First-principles data

InGaZnO4 (amorphous, quench rate = 3 K/ps), In atom (bonded to 6 O; 2.31 Å from the defect) at an O vacancy (charge +2; the missing O was bonded to 1 In, 1 Ga and 2 Zn; nearest metals Zn at 2.1 Å, Zn at 2.2 Å, Ga at 2.2 Å, In at 2.3 Å and Ga at 2.9 Å) by HSE06 on r2SCAN geometries (remark: such values missed their lab check, which had only other elements; a learned potential made the glass) -> ¹¹⁵In NMR quadrupolar coupling parameter C_Q -167 MHz